{"compound": "HfO2(-111) (monoclinic, chlorinated surface, 9.2 Cl/nm²)", "system": "reaction Hf* + 4 Cl* + HNMe2(g) → Hf vacancy + HfCl3(NMe2)(g) + HCl(g) at a top Hf atom (originally bonded to 4 O and 3 Cl), 1.31 nm² slab cell", "method": "HSE06-D3(BJ)//r²SCAN+rVV10", "remark": "r2SCAN+rVV10 missed its lab check on which materials etch; includes the strain of a crowded layer; may include a rearrangement of the surface", "overall reaction energy per atom removed [eV]": 2.62}
{"compound": "Ag–Ba pair (neutral atoms, isolated)", "system": "lowest electronic state located, positive if the negative end points away from Ba", "method": "scalar-relativistic r²SCAN", "dipole moment (1.4 Å apart) [D]": 7.11, "dipole moment (1.5 Å apart) [D]": 7.36, "dipole moment (1.6 Å apart) [D]": 7.45, "dipole moment (1.8 Å apart) [D]": 7.44, "dipole moment (2 Å apart) [D]": 2.12, "dipole moment (2.2 Å apart) [D]": 2.33}
{"compound": "platinum", "space_group": "Fm-3m", "system": "isolated 0.42 nm thick (110) slab, 3-atomic-layer film with current flowing along [001] at 300 K", "method": "PBEsol", "remark": "not checked against measurements", "ballistic conductance per width [G₀/nm]": 8.16, "ballistic conductance per cross-sectional area [×10¹⁵ S/m²]": 1.52, "ratio to the bulk's ballistic conductance per area": 0.696, "ratio to the bulk's conductivity (at the same constant relaxation time)": 0.543, "share of the ballistic conductance in the majority spin channel [%]": 46}
{"compound": "surface reaction N2H4(ads) + Cl(ads) → NH2NH(ads) + HCl(ads) on Rh(111) bearing 4.0 preadsorbed Cl per nm²", "system": "slab cell with a surface area of 1.01 nm²", "method": "harmonic transition-state theory on optB88-vdW//rev-vdW-DF2", "remark": "the same calculation in rev-vdW-DF2 missed its lab check on clean surfaces' barriers", "log10 of the forward rate constant in s⁻¹ (200 °C, per site at unit coverages)": 1.9, "log10 of the forward rate constant in s⁻¹ (300 °C, per site at unit coverages)": 4.1, "log10 of the forward rate constant in s⁻¹ (400 °C, per site at unit coverages)": 5.6}
{"compound": "P in place of one Rh atom 2.3 Å below the Al/Rh-terminated RhAl(110) surface", "system": "P relaxes off the site", "method": "RPBE on rescaled rev-vdW-DF2 geometries", "remark": "the same calculation in rev-vdW-DF2 missed its lab check on pure metals; metastable, as a structure with a displaced host atom lies lower", "substitution energy (P taken from gaseous PH3 minus 3/2 H2, Rh returned to solid Rh) [eV]": 2.85, "segregation energy (from the like site 4.3 Å deep, negative if this site is favored) [eV]": -0.72}
{"compound": "nickel disilicide", "space_group": "Fm-3m", "system": "atomic site-swapping disorder, long-range order parameter S = 0.50, with 1 fully ordered and 0 fully disordered", "method": "PBEsol", "remark": "a cell changed shape, which a film might not allow; not fully relaxed", "typical distance from Ni to the nearest Ni [Å]": 2.50, "typical distance from Ni to the nearest Si [Å]": 2.26, "typical distance from Si to the nearest Si [Å]": 2.45}
{"compound": "reaction Mo(CH2CHCH2)Cp(CO)2* → Mo(CH2CHCH2)Cp(CO)* + CO* on Mo(110)", "method": "optB88-vdW//rev-vdW-DF2", "remark": "this method puts whole depositions too far uphill", "reaction energy (each species adsorbed separately) [eV]": -0.10}
{"compound": "Co(CO)4 on Si-terminated CoSi2(111) with a preadsorbed CO density of 3.6 × 10¹⁴ cm⁻²", "system": "slab cell with a surface area of 1.12 nm²", "method": "rev-vdW-DF2", "remark": "this method missed its lab check on clean surfaces", "adsorption energy (negative if bound) [eV]": -1.73, "change in adsorption energy from the clean surface (positive if weaker) [eV]": 0.16}
{"compound": "otherwise clean Si(001)-2×1 with its in-plane lattice constant strained by −1.5%", "system": "reaction GeH3* → GeH2* + H* (decomposition of an adsorbed fragment; the group's H moves to a surface Si atom that is three or more bonds from its site, and its Ge atom bonds to a surface Si atom that is bonded to its site) at the two atoms of one dimer (Si-GeH3 and Si-H), in-plane supercell area 2.29 nm²", "method": "r²SCAN+rVV10", "remark": "not checked against measurements; a bare dimer is flat rather than buckled in some state; other bonds change too; the path was followed in a higher electronic state", "reaction energy [eV]": -0.06}
{"compound": "antipolar Pbca ZrO2 co-doped with 6.25% Gd and 6.25% Sc on the cation sublattice and charge-compensated by 3.12% vacancies on the O sublattice", "system": "fully relaxed, single Zr28Gd2Sc2O62 SQS", "method": "HSE06 on r²SCAN+rVV10 geometries", "remark": "not checked against measurements; a more distorted form of the stress-free polar phase is lower", "energy relative to the polar Pca21 phase [meV per formula unit]": -1.3}
{"compound": "S–Ca pair (neutral atoms, isolated)", "system": "ΔE = E_pair − ΣE_atom, lowest electronic state identified", "method": "scalar-relativistic PBE0", "remark": "not checked against measurements", "interaction energy (1.6 Å apart) [eV]": 5.283, "interaction energy (1.8 Å apart) [eV]": -0.186, "interaction energy (2 Å apart) [eV]": -2.730}
{"compound": "CF* → C* + F* on Ru(0001)", "method": "rev-vdW-DF2", "remark": "not checked against measurements", "reaction energy (each species adsorbed separately) [eV]": -0.33}
{"compound": "Hf-doped rutile TiO2 (1 Hf replacing Ti in 8 formula units)", "system": "(101)-oriented film, in-plane lattice parameters fixed to those of SnO2, space group P1", "method": "PBEsol", "remark": "not checked against measurements; for one orientation of the dopants", "strain energy relative to the stress-free cell [meV per formula unit]": 78.6, "mean in-plane stress (positive if tensile) [GPa]": 8.6, "strain imposed on the film's plane through the basal lattice constant (positive if tensile) [%]": 2.98, "strain imposed on the film's plane through lattice constant c (positive if tensile) [%]": 7.89}
{"compound": "In-Ga-Zn oxide (amorphous, 3:1:1 metal atomic ratio)", "system": "In atom (bonded to 5 O at 2.12 to 2.17 Å), pristine, quenched model 3", "method": "LAK on r²SCAN geometries", "remark": "such values missed their lab check, which had only other elements; a learned potential made the glass", "quadrupole coupling C_Q of ¹¹⁵In [MHz]": 222}
{"compound": "zinc- and silicon-codoped wurtzite GaN, with 12.5% and 12.5% of cation sites occupied, respectively", "system": "single-domain, fully relaxed Ga36Zn6Si6N48 supercell, one special quasi-random structure", "method": "r2SCAN", "remark": "not checked against measurements", "piezoelectric constant e33 [C/m²]": 0.66, "piezoelectric constant e31 [C/m²]": -0.40, "piezoelectric constant e15 [C/m²]": -0.27, "piezoelectric constant e31,f of a clamped film [C/m²]": -0.57}
{"compound": "amorphous indium-zinc oxide (1:3 In:Zn)", "system": "In atom (neighbours O at 2.06, 2.14, 2.22 and 2.28 Å; H at 1.77 Å; nearest metal Zn at 3.04 Å; 1.77 Å from the defect) at an O vacancy holding two H (charge 0; as two H on metals; the missing O was bonded to 3 In and 1 Zn; nearest metals In at 2.1 Å, Zn at 2.1 Å, In at 2.2 Å, In at 2.6 Å and Zn at 2.9 Å)", "method": "HSE06 ΔSCF on r²SCAN geometries", "remark": "not checked against measurements; a learned potential made the glass", "core-level In 3d binding-energy shift (relative to its element's mean in the defect-free film) [eV]": 0.12}
{"compound": "Xe–Os pair (neutral atoms, isolated)", "system": "lowest-energy state found, ratio of the interatomic potential to the unscreened nuclear repulsion", "method": "scalar-relativistic r²SCAN", "remark": "not checked against measurements", "screening function (0.9 Å apart)": 0.00785, "screening function (1 Å apart)": 0.00556, "screening function (1.1 Å apart)": 0.00396}
{"compound": "(N, F) co-doped rutile TiO2 with 1 N and 1 F on O sites in 8 formula units", "system": "space group Cm, lowest-energy configuration sampled, fully relaxed at zero pressure, a ≤ b in the parent rutile frame", "method": "LDA", "remark": "the same calculation in r2SCAN+rVV10 missed its lab check; undoped rutile TiO2 comes out much too soft", "soft-mode frequency along a [cm-1]": 94, "soft-mode frequency along b [cm-1]": 94, "soft-mode frequency along c [cm-1]": 110, "soft-mode share of the ionic permittivity along a": 0.12, "soft-mode share of the ionic permittivity along b": 0.12, "soft-mode share of the ionic permittivity along c": 0.52}
{"compound": "an isolated pair of neutral Cr and Bi atoms", "system": "lowest electronic state found, relative to the separate atoms", "method": "scalar-relativistic LDA", "remark": "not checked against measurements", "interaction energy (0.7 Å apart) [eV]": 793.2, "interaction energy (0.8 Å apart) [eV]": 475.2, "interaction energy (0.9 Å apart) [eV]": 299.3, "interaction energy (1 Å apart) [eV]": 195.3}
{"compound": "pseudomorphic Co on clean W-terminated WC(0001)", "method": "PBEsol", "remark": "the same calculation in r2SCAN+rVV10 missed its lab check on wetting", "energy per atom to add monolayer 1 from the unstrained bulk metal (negative if it wets) [eV]": 0.10, "energy per atom to add monolayer 2 from the unstrained bulk metal [eV]": 0.54, "energy per atom to add monolayer 3 from the unstrained bulk metal [eV]": 0.50, "change in surface energy from the first monolayer, against the bulk metal [J/m²]": 0.21, "binding energy per atom of the first monolayer against free atoms (positive if bound) [eV]": 5.72}
{"compound": "bare (100) facet of NiO", "system": "etch step HCl(g) → Cl (on 1 Ni) + H (on 1 O) (HCl splitting its H-Cl bond, starting over Ni and O), 1.38 nm² slab cell", "method": "r²SCAN+rVV10", "remark": "not checked against measurements; no Hubbard U", "reaction energy (from the separated reactants to the product) [eV]": -1.26}
{"compound": "gaseous Re2(CO)10 in the saturated vapor over solid Re2(CO)10", "system": "molecular crystal, space group C2/c, Z = 2 in the primitive cell", "method": "r²SCAN-D4//rev-vdW-DF2", "remark": "the same calculation in rev-vdW-DF2 missed its lab check on differences between like compounds; melting and decomposition are ignored; this method overstates metal-organics' vapor pressures, on average over tenfold", "mole fraction (at the temperature where the vapor pressure is 1 Torr)": 1}
{"compound": "model of the native oxide film on cobalt, wurtzite CoO(0001) with bridging OH at a surface density of 5.7 nm⁻²", "system": "reaction HfCp(OMe)3 → Hf(C5H5)(OMe)2* + OMe* (HfCp(OMe)3 = (cyclopentadienyl)trimethoxohafnium), in-plane cell area 1.40 nm²", "method": "rev-vdW-DF2//r²SCAN+rVV10", "remark": "r2SCAN+rVV10 missed its lab check on barriers; other bonds change too; the saddle may be that of another motion; this method nearly closes the oxide's gap", "transition-state energy (relative to the separated reactants) [eV]": -1.63}
{"compound": "NiYC2", "space_group": "Amm2", "system": "structure optimized with r2SCAN, axes chosen so that c > b > a", "method": "LAK + Boltzmann transport with a constant mean free path", "remark": "the same calculation in r2SCAN missed its lab check; the lattice has imaginary phonons at 295 K in one or more functionals; so anisotropic that a polycrystal's value can lie far from the mean", "apparent carrier density from the size of the mean Hall coefficient at 295 K [×10²² cm⁻³]": 1.24, "Hall mobility at 295 K per nm of mean free path [cm²/(V s)]": 2.38}